DFT results

BEEF-vdW, on RPBE's structures run on (001) IrPd₂₀AgGe₈Te₆ surface (Cm, No. 8), slab: large finished: adsorption energy ΔE_S calculated with the BEEF-vdW functional = -1.26 eV
BEEF-vdW, on RPBE's structures run on Ag3Po (Pmmn), (010) surface, slab: large finished: adsorption energy ΔE_S calculated with the BEEF-vdW functional = -0.26 eV